Simulation summary

Formula; Space group; System; Theory; Remark; Seebeck coefficient (1e+18 cm⁻³ doping, 300 K) [μV K⁻¹]; Seebeck coefficient (1e+19 cm⁻³ doping, 300 K) [μV K⁻¹]; Seebeck coefficient (1e+20 cm⁻³ doping, 300 K) [μV K⁻¹]; Seebeck coefficient (1e+21 cm⁻³ doping, 300 K) [μV K⁻¹]
LiTcO4·3H2O; P63mc; valence-band holes; HSE06+SOC; The holes are so heavy that they may hop rather than move in bands, which the calculation assumes; 852; 654; 455; 252